## N-Si2 dangling bond near the polar Al₀.₂₅Ga₀.₇₅N/Si₃N₄ interfaces, 5.2 Å into the amorphous Si3N4 from interface 1, the metal face, (0001), of Al0.25Ga0.75N against Si3N4, total charge +1, reaction: N-H + H on an anion → bare N + H2
HISS results
remark: one path at one site in one model; the bonds that change differ from those named; not checked against measurements
energy of the final state relative to the neutral dangling bond alone, H2 in the gas and a hole at the valence edge of Al0.25Ga0.75N: -2.07 eV